At the r²SCAN level, Mn₄GeS₈ [#166] shows a free-carrier plasma frequency of 2.18 eV, a Fermi velocity vF (rms) of 2.94 ×10⁵ m/s, a product of resistivity and mean free path of 32.7 ×10⁻¹⁶ Ω m², a ħω_p,min of 2.15 eV, a maximum plasma frequency of 2.20 eV and a resistivity × MFP along the best axis of 32.4 ×10⁻¹⁶ Ω m².

At the r²SCAN level, RhPt₂Zn₅ [#139] shows a theoretical band gap in the presence of spin-orbit coupling of 0.00 eV.

According to r²SCAN, ordered In₀.₂₅Al₀.₇₅As [#215] has a density of states effective mass for electrons of 0.90 m_e, a conduction-band effective DOS at 300 K of 2.1e+19 per cm³, an energy distance from the lowest conduction band to the next of 0.04 eV, an effective mass of a hole (m*h) of 0.56 m_e, a hole DOS effective mass of 2.4 m_e and an effective density of states in the valence band at 300 K of 9.1e+19 per cm³.

According to r²SCAN, CaY₃Rh₄ [#123] has an absorptive part ε2 of the interband dielectric function averaged from 800 to 2500 nm of 29.

At the r²SCAN level, Sc₂Ti₃Sn₄ [#14] shows a Ti spin moment magnitude (with SOC) of 0.55 μ_B and a total spin magnetic moment with spin-orbit coupling of 2.37 μB per formula unit.

According to r²SCAN, Mo2Rh5Pt [Amm2] has an interband ε2 at 3 eV of 33 and an interband ε2 at 5 eV of 8.2.

At the r²SCAN level, LaYGa2 [P4/mmm] shows an EFG tensor eigenvalue Vzz for La of -5.00 ×10²¹ V/m², an asymmetry parameter η of the La EFG tensor of 0.00, a magnitude of CQ(La) of 24.9 MHz, a highest pure quadrupole resonance frequency of lanthanum of 5.34 MHz, an EFG tensor eigenvalue Vzz for Y of 2.51 ×10²¹ V/m² and an asymmetry parameter η of the Y EFG tensor of 0.00.

At the HSE06 level, NaPO3 [Pnma] shows a theoretical Eg of 7.15 eV.

According to r²SCAN shifted to the HSE06 gap, PbCdZnO₄ [#74] has a refractive index at 589 nm for light polarized along a of 2.57, a refractive index along the b axis at 589 nm of 2.39 and a refractive index along the c axis at 589 nm of 2.49.

At the r²SCAN level, Sc₆ZrS₈ [#225] shows a closest Sc–S contact distance of 2.59 angstrom and a closest Zr–S contact distance of 2.63 angstrom.

According to r²SCAN+rVV10 shifted to the HSE06 gap, C₁₀H₁₂F₈ [#14] has a long-wavelength refractive index of 1.52, an optical dielectric constant of 2.30, an index of refraction n for 589 nm light of 1.52, a birefringence Δn at long wavelengths of 0.023, a birefringence value (Δn) at λ = 589 nm of 0.024 and an Abbe number of 93.

According to r²SCAN, Zn₂Al₇ [#162] has an EFG tensor eigenvalue Vzz for Zn of -0.96 ×10²¹ V/m², an asymmetry parameter η of the Zn EFG tensor of 0.00, a magnitude of CQ(Zn) of 2.83 MHz and a highest pure quadrupole resonance frequency of zinc of 0.848 MHz.

According to r²SCAN, AcInTeO₆ [#163] has an Ac 5f orbital occupancy per atom of 0.4, a VBM-referenced center of mass of the occupied Ac 5f partial DOS of -1.96 eV, a Te 5s orbital occupancy per atom of 0.7, a VBM-referenced center of mass of the occupied Te 5s partial DOS of -8.65 eV, a Te 5p orbital occupancy per atom of 1.3 and a VBM-referenced center of mass of the occupied Te 5p partial DOS of -4.71 eV.

According to r²SCAN, Y₄InGaO [#63] has a plasmonic figure of merit −ε′/ε″ at 633 nm of 0.12, an absorptance averaged over the solar spectrum in the opaque limit of 48 %, a T_lum (film thickness 10 nm) of 37 %, a width of the hyperbolic region of 0.00 eV and an absorptive part ε2 of the interband dielectric function averaged from 800 to 2500 nm of 31.

At the r²SCAN shifted to the HSE06 gap with spin–orbit coupling level, Cd₂SbAt [#122] shows a long-wavelength refractive index of 3.00, an optical dielectric constant of 9.01, an index of refraction n for 589 nm light of 3.51, a birefringence Δn at long wavelengths of 0.041, a birefringence value (Δn) at λ = 589 nm of 0.337 and a direct-transition absorption onset at α = 1 × 10⁴ cm⁻¹ of 0.79 eV.

According to r²SCAN, TiCu2Ga3 [Cmmm] has a mean atomic volume of 14.0 A^3/atom.